DFT results

Compound, Space group, System, Theory, Remark, Result
TaSi7C8, R3m, -, r²SCAN, -, D(E) averaged from about 0.4 eV below to about 0.4 eV above EF 0.144 states/eV per atom
Ga3Al5As8, P3m1, (11-20)-plane biaxial strain: -1.2%, GGA-PBE, -, "mh* (harmonic average over directions) 0.193 m_e; E_strained − E_unstrained 3.043 meV/atom; average in-plane normal stress (+ tensile, − compressive) -1.693 GPa"
WS2, -, sheet, MACE-MPA-0+D3(BJ) (machine-learned potential), -, mean 2D Young's modulus 153.7 N/m
PdPtSn8, C222, +3% uniaxial strain along [100], LDA, doubtful, D(E) averaged from about 0.2 eV below to about 0.2 eV above EF 0.413 states/eV per atom
Mn3SnN, Pm-3m, -, PET-OMat-S (machine-learned potential), -, volume per atom 12.3 A^3/atom
ReO3-type WO3, -, -1.5% axial strain in the [001] direction, GGA-PBEsol, -, E_strained − E_unstrained 6.862 meV/atom; uniaxial tensile stress (negative in compression) -10.43 GPa
Cd4Se3S, P-43m, (001)-plane biaxial strain: -0.5%, Stillinger-Weber (force field), -, volume per atom 26.8 A^3/atom
C3Si, P3m1, -, LAK, -, calculated minimum direct band gap 3.512 eV
Co2Ni2GeSi3, Pm, (001)-plane biaxial strain: +2.4%, GGA-PBE, -, volume per atom 12.7 A^3/atom
TiVO4, I-4m2, (110)-plane biaxial strain: +0.75%, GGA-PBE, -, magnetization M 0.16 μB/atom
C40 TaGe2, -, "biaxially strained by +2.25% in the (0001) plane, cell otherwise fixed", GGA-PBEsol, -, mean NN distance 2.673 Å; minimum first-shell coordination distance d_min of Ge 2.668 Å; longest Ge bond length in the first coordination shell 2.937 Å
TiCoSi, P-62m, -, GGA-PBEsol, -, D(E) averaged from about 0.2 eV below to about 0.2 eV above EF 0.717 states/eV per atom
HgCd3S3Se, P3m1, -, GGA-PBE, doubtful: the gap is so narrow that the bands may be crossed or inverted, calculated minimum direct band gap 0.091 eV
CdInAlO4, R3m, same cell size and shape as MgInAlO4, PBE0, -, calculated energy gap 3.75 eV
Al2B3N4P, Imm2, -, PBE+D3, doubtful: it includes the strain energy of another functional's geometry, formation energy -0.84 eV per atom
Bi4Sb2Te9, -, "sheet, +0.5% biaxial strain in its plane", GGA-PBEsol, -, mean NN distance 3.043 Å; out-of-plane distance between the outermost atoms 7.464 Å; minimum first-shell coordination distance d_min of Te 2.968 Å; longest Te bond length in the first coordination shell 3.234 Å
In5GaPAs5, P3m1, -, GGA-PBEsol, -, calculated energy gap 0.00 eV
PbCl2, Fm-3m, -3% axial strain in the [110] direction, GGA-PBEsol, -, E_strained − E_unstrained 2.139 meV/atom; uniaxial tensile stress (negative in compression) -0.802 GPa
AgMnO2, Cmcm, (001)-plane biaxial strain: +3%, GGA-PBEsol, -, "largest local magnetic moment (spin contribution) 3.658 μB; average in-plane normal stress (+ tensile, − compressive) 5.525 GPa"
W3Mo5N8, P3m1, (0001)-plane biaxial strain: +1%, GGA-PBE, -, strain component in the direction normal to (0001) -0.607 %
RhNi5Al6, P4/mmm, -, MACE-MPA-0 (machine-learned potential), -, formation energy -0.73 eV per atom
Ti4Se3Te5, Pm, -, rev-vdW-DF2, -, volume per atom 26.2 A^3/atom
CsCeO2, P4/mmm, -1% uniaxial strain along [001], GGA-PBE, -, magnetization M 0.21 μB/atom
Pt5Ge2Si3, C2/m, -, LDA, -, D(E) averaged from about 0.2 eV below to about 0.2 eV above EF 0.356 states/eV per atom